Calculated properties

When monoclinic BaTa<sub>2</sub>O<sub>6</sub> (barium metatantalate) (No. 12) is calculated with HSE, the formation energy from the elements is -3.10 eV atom⁻¹. When trigonal In<sub>6</sub>N<sub>4</sub>PAs (No. 156) is calculated with PET-OMAD-S (machine-learned potential), the formation energy from the elements is 0.08 eV atom⁻¹. When tetragonal TaVN (No. 129) is calculated with RPA@r²SCAN, the formation energy from the elements is -0.92 eV atom⁻¹. When tetragonal NbRu<sub>5</sub>C<sub>4</sub> (No. 123) is calculated with HSE, the formation energy from the elements is 0.78 eV atom⁻¹. We ran HSE on orthorhombic MnCo<sub>8</sub>Pt<sub>2</sub>Pd (No. 38) (remark: doubtful: it includes the strain energy of another functional's geometry) and found that its formation energy from the elements is -0.36 eV atom⁻¹. We ran WC on quaternary Heusler CrFeCoGe (F-43m) and found that its formation energy from the elements is -0.06 eV atom⁻¹. We ran r²SCAN on monoclinic barium bismuthate (No. 12) and found that its formation energy from the elements is -2.03 eV atom⁻¹. We ran SCAN on NaIBr2 (R-3m) (remark: doubtful: it includes the strain energy of another functional's geometry) and found that its formation energy from the elements is -1.08 eV atom⁻¹. When Mn6ZnGe (P-6m2) is calculated with r²SCAN, the formation energy from the elements is -0.03 eV atom⁻¹. When rhombohedral As<sub>4</sub>SeS<sub>2</sub> (No. 166) is calculated with r²SCAN+SOC (remark: doubtful: it includes the strain energy of another functional's geometry), the formation energy from the elements is -0.02 eV atom⁻¹. We ran r²SCAN on Sc5P4Se (Immm) and found that its formation energy from the elements is -1.78 eV atom⁻¹. When Ti2TaAl (P4/mmm) is calculated with GGA-PBEsol, the formation energy from the elements is -0.22 eV atom⁻¹. When cubic CuSi (No. 216) is calculated with SevenNet-0 (machine-learned potential), the formation energy from the elements is 0.58 eV atom⁻¹. We ran rMS-RPBEl on cubic Ba<sub>2</sub>HfMoO<sub>6</sub> (No. 225) (remark: doubtful: a missing or small moment may come from starting with too little spin, or none) and found that its formation energy from the elements is -2.68 eV atom⁻¹. We ran DFT-LDA on Cr2N (I41/amd) and found that its formation energy from the elements is -0.60 eV atom⁻¹. In experiments on Cr2N (hexagonal, P-31m), the formation enthalpy is -125.5 kJ/mol (298 K). When cubic PtSbSe (No. 198) is calculated with PET-OMAD-S (machine-learned potential), the formation energy from the elements is -0.43 eV atom⁻¹.